Computed values

| Crystal | Symmetry | Case | Theory | Remark | Result | experiment |
|---|---|---|---|---|---|---|
| tetragonal Ru<sub>2</sub>CuZn<sub>9</sub> | P4/mmm | - | r2SCAN meta-GGA | - | shear modulus μ 53.5 GPa; E 142 GPa; Poisson's ratio σ 0.33; bulk modulus 138 GPa; universal elastic anisotropy index 2.7; bulk modulus divided by modulus of rigidity 2.58 | - |
| Y3Ir2PtSn3 | P-62m | - | r2SCAN meta-GGA | - | principal component of the electric field gradient at the iridium site 42.9 ×10²¹ V/m²; asymmetry parameter of the electric field gradient at Ir 0.00; magnitude of C<sub>Q</sub>(Ir) 847 MHz; highest ν<sub>NQR</sub>(Ir) 424 MHz | - |
| hexagonal CaAu<sub>2</sub>In | P6<sub>3</sub>/mmc | Au-197 Moessbauer spectrometry | r2SCAN meta-GGA | - | gold quadrupole splitting Δ -0.27 mm/s; principal component of the electric field gradient at the gold site -2.52 ×10²¹ V/m²; asymmetry parameter of the electric field gradient at Au 0.00 | - |
| hexagonal KTl | P6<sub>3</sub>/mmc | - | r²SCAN with spin–orbit coupling | The undoped crystal's own electrons and holes change the coefficient by 10 μV/K or more up to 10²⁰ per cm³ at 300 K, up to 10²⁰ at 600 K and up to 10²⁰ at 900 K, and the second set's often at heavier doping and lower temperature too. Those values, of which some even have their sign reversed, hang on the overlap, and on giving electrons and holes the same relaxation time. r2SCAN can close a real gap | thermopower S (undoped, c direction, 600 K) 17 uV/K | - |
| tetragonal NiIr<sub>3</sub> | P4/mmm | - | r2SCAN meta-GGA | - | Curie point T<sub>c</sub> 62 K; mean-field transition temperature T<sub>MF</sub> 69 K; Curie–Weiss θ 69 K; energy width of the spin-wave spectrum 156 meV; spin-wave stiffness coefficient 745 meV Å²; exchange stiffness constant A<sub>ex</sub> 2.4 pJ/m | - |
| rhombohedral Hg<sub>5</sub>Te<sub>4</sub>Se | R3m | conduction-band electrons | r²SCAN with spin–orbit coupling | The undoped crystal's own electrons and holes change the coefficient by 10 μV/K or more up to 10¹⁹ per cm³ at 300 K, up to 10¹⁹ at 600 K and up to 10²⁰ at 900 K, and the second set's often at heavier doping and lower temperature too. Those values hang on the overlap, and on giving electrons and holes the same relaxation time. r2SCAN can close a real gap. HSE06 gives these bands no gap | maximum power factor per unit relaxation time (PF/τ) at room temperature 2.9 ×10¹⁰ W/(m K² s); maximum power factor per unit relaxation time (PF/τ) at 600 K 4.6 ×10¹⁰ W/(m K² s); maximum power factor per unit relaxation time (PF/τ) at 900 K 8.6 ×10¹⁰ W/(m K² s) | - |
| monoclinic ZrTiO<sub>4</sub> | P2/c | Al substituting for Ti (Al<sub>Ti</sub>), growth conditions most conducive to defect formation | r²SCAN with HSE06 band edges | - | formation energy for E<sub>F</sub> in the middle of the band gap 0.63 eV | - |
| PtSn<sub>4</sub>/CdS (0001) interface | - | - | r²SCAN with HSE06 band edges | this method failed its lab check | electron injection barrier -0.09 eV | - |
| tetragonal Sc<sub>2</sub>TiCu | P4/mmm | - | r²SCAN with spin–orbit coupling | - | orbital moment of Ti for c-axis magnetisation -0.014 μB; titanium orbital moment m<sub>orb</sub> for S ∥ a -0.018 μB | - |
| triclinic C<sub>4</sub>H<sub>9</sub>NaO<sub>7</sub> | P-1 | holes | r²SCAN with spin–orbit coupling | The holes are so heavy that they may hop rather than move in bands, which the calculation assumes | maximum power factor per unit relaxation time (PF/τ) at 600 K 1.8 ×10¹⁰ W/(m K² s); maximum power factor per unit relaxation time (PF/τ) at 900 K 2.4 ×10¹⁰ W/(m K² s) | - |
| seligmannite (PbCuAsS<sub>3</sub>) | - | structure from r2SCAN relaxation | G0W0 from r²SCAN, plus r²SCAN's shift by spin-orbit coupling | - | theoretical direct gap E<sub>g</sub>^dir 1.37 eV | band gap 1.31 eV (orthorhombic) |
| NiPt8Au2 | C2/m | - | r²SCAN with spin–orbit coupling | - | m<sub>orb</sub>(Ni) for M ∥ b 0.009 μB; m<sub>orb</sub>(Au) for M ∥ b 0.003 μB; nickel orbital moment m<sub>orb</sub> for the [0.15 0 1] spin direction 0.019 μB; gold orbital moment m<sub>orb</sub> for the [0.15 0 1] spin direction 0.003 μB | - |
| hexagonal ZrB<sub>2</sub> (11-20)/tetragonal PdSe (110) interface | - | - | r²SCAN+rVV10 with HSE06 band edges | this method failed a lab check: a barrier's change between two metals on one substrate | electron injection barrier 0.15 eV | - |
| tetragonal KAgO | I4/mmm | Ba substituting for K (Ba<sub>K</sub>), growth conditions most conducive to defect formation | r²SCAN with HSE06 band edges | further charges may be stable | formation energy for E<sub>F</sub> in the middle of the band gap 0.56 eV | - |
| CaCu5-type LaNi<sub>5</sub> | P6/mmm | - | r²SCAN with spin–orbit coupling | - | lanthanum orbital moment m<sub>orb</sub> for S ∥ a -0.007 μB | - |
| orthorhombic Sr<sub>2</sub>Bi<sub>3</sub> | Pnna | holes | HSE06 with spin–orbit coupling | - | Seebeck coefficient at room temperature and a carrier concentration of 1e+18 cm⁻³ -7 uV/K; Seebeck coefficient at room temperature and a carrier concentration of 1e+19 cm⁻³ -7 uV/K; Seebeck coefficient at room temperature and a carrier concentration of 1e+20 cm⁻³ -7 uV/K; Seebeck coefficient at room temperature and a carrier concentration of 1e+21 cm⁻³ -2 uV/K | - |
| rhombohedral Bi<sub>3</sub>SbTe<sub>6</sub> | R-3m | N substituting for Te (N<sub>Te</sub>), 6c (0, 0, 0.21) | HSE06 hybrid DFT | - | trap depth E<sub>c</sub> − E<sub>t</sub> (1−/0) 0.74 eV | - |
| orthorhombic BaSr<sub>3</sub>Si<sub>2</sub> | Pmc2<sub>1</sub> | holes | HSE06 with spin–orbit coupling | - | max. power factor/τ (Seebeck magnitude ≥ 100 μV/K, T = 600 K) 13 ×10¹⁰ W/(m K² s) | - |
| triclinic BaGeB<sub>2</sub>Se<sub>6</sub> | P1 | - | r2SCAN meta-GGA | - | square root of the a-axis mean-square displacement of B at 298 K 0.093 Å; square root of the b-axis mean-square displacement of B at 298 K 0.099 Å; B c-axis RMS displacement at 298 K 0.098 Å; square root of the a-axis mean-square displacement of Se at 298 K 0.095 Å; square root of the b-axis mean-square displacement of Se at 298 K 0.099 Å; Se c-axis RMS displacement at 298 K 0.097 Å | - |
| cubic C (110)/cubic BeS (110) | - | - | r²SCAN+rVV10 with HSE06 band edges | this method missed its lab check | valence band step from BeS to C 1.55 eV; conduction band step from BeS to C 2.77 eV | - |
| Zr<sub>63</sub>Pd<sub>37</sub> glass | - | - | r2SCAN meta-GGA | a learned potential made the glass | E 60.882 GPa | - |
| rhombohedral AuCs<sub>3</sub>Te<sub>2</sub> | R-3c | - | r²SCAN+rVV10 | - | principal component of the electric field gradient at the gold site -50.5 ×10²¹ V/m²; asymmetry parameter of the electric field gradient at Au 0.00 | - |
| hexagonal YCo(CN)<sub>6</sub> | P6<sub>3</sub>/mmc | conduction-band electrons | r²SCAN with spin–orbit coupling | - | Seebeck coefficient at room temperature and a carrier concentration of 1e+21 cm⁻³ -54 uV/K | - |
| trigonal BaSb<sub>2</sub>O<sub>6</sub> | P-31m | Ba interstitial (Ba<sub>i</sub>), growth conditions most conducive to defect formation | r²SCAN with HSE06 band edges | further charges may be stable | formation energy for E<sub>F</sub> in the middle of the band gap 0.47 eV | - |